crystal, space group, theory, remark, incompressibility [GPa]
tetragonal AgPtSc, I4mm, PET-OMat-S (machine-learned potential), -, 107
trigonal AlGa5P4As2, P3m1, GFN1-xTB (tight binding), -, 58
tetragonal Zn3HfLi2, P4/mmm, PET-OMAD-S (machine-learned potential), -, 53
rhombohedral PbGe4, R3m, DFT (PBEsol), -, 54
trigonal CdYCsI6, P312, PET-OMAD-S+D3(BJ) (machine-learned potential), doubtful: it relaxed to a cell whose proportions differ from the given one's by over 8%, 15
cubic Hg3GaAu4Mg4, P-43m, DFT (PBEsol), -, 72
hexagonal PdCaGe, P63/mmc, MACE-MPA-0 (machine-learned potential), -, 54
Zr2ReRh, P4/mmm, HSE06 hybrid DFT, -, 193
orthorhombic PtW, Pmma, DFT (PBEsol), -, 328
cubic PbSn7Rh4, P-43m, DFT (PBEsol), -, 111
cubic RuWTi2, Fm-3m, HSE06 hybrid DFT, -, 223
trigonal zinc orthosilicate (Zn2SiO4), P-3m1, PET-OMAD-S (machine-learned potential), -, 137
orthorhombic NbAu3Se2Te2, Cmm2, HSE06 hybrid DFT, -, 31
triclinic As4Te3SeCl4, P1, rVV10, -, 28
Cr2Pt3, I4/mmm, r2SCAN meta-GGA, doubtful: it relaxed to a cell whose proportions differ from the given one's by over 8%, 201
cubic ScSrBa2, F-43m, MACE-MPA-0 (machine-learned potential), -, 15